DFT results

Calculations on Ta2WMo6 in #12 (+1% uniaxial strain along [001]) with PBEsol yield a V/N of 15.9 Å3/atom.
Calculations on Er2NO in #166 with PBEsol (remark: not the ground state; doubtful: the run may have ended in a false, metastable or unconverged electronic or spin state) yield a DOS within ~0.2 eV of EF of 3.299 states/eV per atom, a mean carrier speed at the Fermi energy of 0.401 10⁵ m/s, a spin polarization P close to the Fermi level of -97.76 % and a maximum local spin moment of 2.558 μB.
With r2SCAN, we obtain for Ni2AgAl4 in R-3m a V/N of 16.0 Å3/atom.
Calculations on C8H16N2O8S2 in #2 (-1.5% uniaxial strain along [001], other dimensions held) with HSE06+D3 yield a computed smallest direct gap of 4.760 eV.